Calculated properties

At the vdW-DF2 level, Ge incorporated on the In sublattice (GeIn) (site 2 of 2) in Ca9In3O2 (space group P-3m1, No. 164) (on 1 of 6 sublattice sites) shows a density of states N(E) averaged over approximately EF ± 0.4 eV of 0.653 states/eV per atom.